Simulation summary

When Y$_{2}$Se [Cmcm] is calculated with r2SCAN+rVV10, the N_4d(E$_{F}$) of Y in states/(eV·Y atom) is 0.86 and the N_4p(E$_{F}$) of Se in states/(eV·Se atom) is 0.089.

We ran r2SCAN+rVV10 on La$_{2}$ScTe$_{2}$S$_{2}$ [I4/mmm] and found that its N_5d(E$_{F}$) of La in states/(eV·La atom) is 0.81, its N_4f(E$_{F}$) of La in states/(eV·La atom) is 0.34, its N_3d(E$_{F}$) of Sc in states/(eV·Sc atom) is 1.15, its N_5s(E$_{F}$) of Te in states/(eV·Te atom) is 0.015, its N_5p(E$_{F}$) of Te in states/(eV·Te atom) is 0.060 and its N_3p(E$_{F}$) of S in states/(eV·S atom) is 0.028.

When Sc(Se$_{2}$O$_{6}$)(SeO$_{3}$) [Cc] is calculated with DFT (r2SCAN), the N_3d(E$_{F}$) of Sc in states/(eV·Sc atom) is 0.009, the N_4p(E$_{F}$) of Se in states/(eV·Se atom) is 0.020 and the N_2p(E$_{F}$) of O in states/(eV·O atom) is 0.029.

We ran DFT (r2SCAN) on FeRh$_{2}$Pt [Pmm2] and found that its N_3d(E$_{F}$) of Fe in states/(eV·Fe atom) is 0.79, its N_4d(E$_{F}$) of Rh in states/(eV·Rh atom) is 1.45 and its N_5d(E$_{F}$) of Pt in states/(eV·Pt atom) is 0.58.

We ran DFT (r2SCAN) on ScZn$_{3}$ [Cmcm] and found that its N_3d(E$_{F}$) of Sc in states/(eV·Sc atom) is 0.99 and its N_3d(E$_{F}$) of Zn in states/(eV·Zn atom) is 0.010.

We ran DFT (r2SCAN) on LaIrGe [I41md] and found that its N_5d(E$_{F}$) of La in states/(eV·La atom) is 0.34, its N_4f(E$_{F}$) of La in states/(eV·La atom) is 0.044, its N_5d(E$_{F}$) of Ir in states/(eV·Ir atom) is 0.37, its N_4s(E$_{F}$) of Ge in states/(eV·Ge atom) is 0.027 and its N_4p(E$_{F}$) of Ge in states/(eV·Ge atom) is 0.28.

When Ti$_{8}$PdCu$_{3}$ [P4/mmm] is calculated with DFT (r2SCAN), the N_3d(E$_{F}$) of Ti in states/(eV·Ti atom) is 0.38, the N_4d(E$_{F}$) of Pd in states/(eV·Pd atom) is 0.18 and the N_3d(E$_{F}$) of Cu in states/(eV·Cu atom) is 0.053.

When SrCaCuGe$_{3}$ [Fmmm] is calculated with DFT (r2SCAN), the N_4d(E$_{F}$) of Sr in states/(eV·Sr atom) is 0.21, the N_3d(E$_{F}$) of Ca in states/(eV·Ca atom) is 0.12, the N_3d(E$_{F}$) of Cu in states/(eV·Cu atom) is 0.033, the N_4s(E$_{F}$) of Ge in states/(eV·Ge atom) is 0.002 and the N_4p(E$_{F}$) of Ge in states/(eV·Ge atom) is 0.13.

When TiCoZn$_{2}$ [P2$_{1}$/m] is calculated with DFT (r2SCAN), the N_3d(E$_{F}$) of Ti in states/(eV·Ti atom) is 1.10, the N_3d(E$_{F}$) of Co in states/(eV·Co atom) is 0.58 and the N_3d(E$_{F}$) of Zn in states/(eV·Zn atom) is 0.017.

We ran r2SCAN+rVV10 on CaPd$_{2}$Bi$_{3}$ [Pmc2$_{1}$] and found that its N_3d(E$_{F}$) of Ca in states/(eV·Ca atom) is 0.26, its N_4d(E$_{F}$) of Pd in states/(eV·Pd atom) is 0.17, its N_6s(E$_{F}$) of Bi in states/(eV·Bi atom) is 0.035 and its N_6p(E$_{F}$) of Bi in states/(eV·Bi atom) is 0.43.

When BaPd$_{2}$F$_{11}$ [I4/mcm] is calculated with DFT (r2SCAN), the N_5d(E$_{F}$) of Ba in states/(eV·Ba atom) is 0.022, the N_4d(E$_{F}$) of Pd in states/(eV·Pd atom) is 1.91 and the N_2p(E$_{F}$) of F in states/(eV·F atom) is 0.58.

When La$_{2}$IrGa$_{2}$ [C2/m] is calculated with DFT (r2SCAN), the N_5d(E$_{F}$) of La in states/(eV·La atom) is 0.83, the N_4f(E$_{F}$) of La in states/(eV·La atom) is 0.11, the N_5d(E$_{F}$) of Ir in states/(eV·Ir atom) is 0.42, the N_4s(E$_{F}$) of Ga in states/(eV·Ga atom) is 0.038 and the N_4p(E$_{F}$) of Ga in states/(eV·Ga atom) is 0.65.